Calculated properties

According to HISS, the (11-20) surface plane of BaCo2F6 (#162) (10.6 Å film) (remark: doubtful: it includes the strain energy of another functional's geometry) has a specific surface energy of 0.5 J/m^2.